Compound  System  Theory  Remark  Result
isolated slab with 6 metal-atom layers built from bulk P21/c HfO$_2$ in the (100) orientation  H$_2$O adsorbed on both faces, 4 per 27 Å² on each  r2SCAN+rVV10  the same calculation in HSE06 missed its lab check; some molecules are loosely bound and turn easily; sensitive to the arrangement of H; the k-mesh can miss a band edge  E$_{vac}$ − E$_{VBM}$(bulk) averaged over both surfaces 7.74 eV
vacuum-separated Hf$_{0.5}$Zr$_{0.5}$O$_2$ (100) slab containing 4 cation planes and constructed from the non-centrosymmetric orthorhombic structure (space group Pca2_1)  P ∥ c, alternating Hf/Zr planes, 2 H$_2$O(ads)/26 Å² on each face  HSE06 on r2SCAN+rVV10 geometries  not checked against measurements; sensitive to the arrangement of H; the k-mesh can miss a band edge  ionisation energy of the positively polarised face 6.90 eV; ionisation energy at the polarisation's negative face 7.20 eV; E$_{ea}$ (positively polarised face) 1.18 eV; electron affinity of the negative polar surface 1.48 eV; computed VBM–CBM gap (counting any surface states) 5.7 eV
vacuum-separated ZrO$_2$ (001) slab containing 4 cation planes and constructed from the non-centrosymmetric orthorhombic structure (space group Pca2_1)  polarized along c, with OH⁻ and H⁺ bound to the positive and negative surfaces respectively, each at a coverage of 1 per 27 Å²  r2SCAN+rVV10  not checked against measurements; sensitive to the arrangement of H; the k-mesh can miss a band edge  ionisation energy of the positively polarised face 6.36 eV; ionisation energy at the polarisation's negative face 6.42 eV; E$_{ea}$ (positively polarised face) 2.77 eV; electron affinity of the negative polar surface 2.83 eV; computed VBM–CBM gap (counting any surface states) 3.6 eV